Simulation summary

Compound & Symmetry & Method & Result \\
\hline
RbCaPu2Cl8 & P2/m & r2SCAN+rVV10 & Pu magnetic moment 5.11 μ_B \\
Na$_{2}$Cr$_{2}$VTe$_{6}$ & C2/m, no. 12 & r2SCAN+rVV10 & Cr magnetic moment 3.12 μ_B; V magnetic moment 1.94 μ_B \\
Li$_{3}$NpPu$_{2}$Te$_{6}$ & C2/m, no. 12 & r2SCAN+rVV10 & Np magnetic moment 3.81 μ_B; Pu magnetic moment 4.98 μ_B \\
RbTl$_{2}$PuI$_{6}$ & R3, no. 146 & r2SCAN+rVV10 & Pu magnetic moment 4.93 μ_B \\
Mg$_{3}$MnAu$_{4}$ & P4/mmm, no. 123 & r2SCAN & Mn magnetic moment 4.22 μ_B \\
KZnCrTe3 & P21/m & r2SCAN+rVV10 & Cr magnetic moment 3.22 μ_B \\
Na$_{2}$Cu$_{2}$TiSe$_{4}$ & C2/m, no. 12 & r2SCAN & Ti magnetic moment 0.18 μ_B \\
Cs2NaVBr6 & Fm-3m & r2SCAN+U+rVV10 & V magnetic moment 1.85 μ_B \\
Ce$_{2}$PBr$_{2}$ & P$\bar{3}$m1, no. 164 & r2SCAN+rVV10 & Ce magnetic moment 1.01 μ_B \\
LiPuCl5 & C2/c & r2SCAN+U & Pu magnetic moment 3.86 μ_B \\
LaY$_{5}$In$_{3}$ & P6$_{3}$/mcm, no. 193 & r2SCAN & La magnetic moment 0.47 μ_B; In magnetic moment -0.05 μ_B \\
BaCePt2As2 & P-3m1 & r2SCAN & Ce magnetic moment 0.85 μ_B \\
NaNpSnBr$_{6}$ & P$\bar{3}$1c, no. 163 & r2SCAN+U & Np magnetic moment 3.77 μ_B \\
Sc$_{6}$Co$_{5}$Al$_{7}$ & P6$_{3}$/mcm, no. 193 & r2SCAN & Sc magnetic moment -0.08 μ_B \\
V$_{6}$Fe$_{5}$Co & Immm, no. 71 & r2SCAN & Co magnetic moment -1.33 μ_B \\
CsNaN$_{4}$ & I4$_{1}$/amd, no. 141 & r2SCAN & N magnetic moment 0.12 μ_B \\
NaAgPuCl$_{6}$ & P$\bar{3}$1c, no. 163 & r2SCAN+rVV10 & Ag magnetic moment -0.04 μ_B; Pu magnetic moment 3.91 μ_B \\
Fe$_{3}$Rh$_{4}$Ga & P4/mmm, no. 123 & r2SCAN & Rh magnetic moment 0.85 μ_B; Ga magnetic moment -0.03 μ_B \\
Nb$_{2}$Co$_{3}$Rh$_{3}$ & Pmmm, no. 47 & r2SCAN & Nb magnetic moment -0.32 μ_B \\
Na$_{3}$AlCr$_{2}$S$_{6}$ & C2/m, no. 12 & r2SCAN & Al magnetic moment 0.04 μ_B; Cr magnetic moment 2.80 μ_B \\
Li$_{2}$CaPuF$_{8}$ & I$\bar{4}$, no. 82 & r2SCAN & Pu magnetic moment 3.56 μ_B \\
ScHf$_{2}$Fe$_{9}$ & R$\bar{3}$m, no. 166 & r2SCAN & Sc magnetic moment -0.52 μ_B; Hf magnetic moment -0.60 μ_B \\
Co$_{5}$Si & Pmmn, no. 59 & r2SCAN & Si magnetic moment -0.04 μ_B \\
CsKVBr6 & Cm & r2SCAN+U+rVV10 & V magnetic moment 1.11 μ_B \\
GdFeCl & P$\bar{3}$m1, no. 164 & r2SCAN+rVV10 & Gd magnetic moment 7.20 μ_B; Fe magnetic moment -1.88 μ_B \\
NpTa$_{3}$O$_{10}$ & Fddd, no. 70 & r2SCAN+U & Np magnetic moment 1.62 μ_B \\
Ni5Zn & C2/m & r2SCAN & Zn magnetic moment -0.04 μ_B \\
Fe$_{2}$NiCuN & P4/mmm, no. 123 & r2SCAN & Fe magnetic moment 2.57 μ_B; Ni magnetic moment 0.34 μ_B; Cu magnetic moment 0.06 μ_B; N magnetic moment 0.05 μ_B \\
Ba2LaFe2O7 & I4/mmm & r2SCAN+U & Fe magnetic moment 3.74 μ_B \\
Mn$_{4}$FeC$_{2}$ & C2, no. 5 & r2SCAN & Fe magnetic moment 2.41 μ_B \\
LiHgCdF$_{6}$ & P312, no. 149 & r2SCAN & Hg magnetic moment 0.29 μ_B; Cd magnetic moment 0.05 μ_B \\
Ba$_{2}$CaBi$_{2}$CuF$_{14}$ & C2/c, no. 15 & r2SCAN+U & Cu magnetic moment 0.80 μ_B \\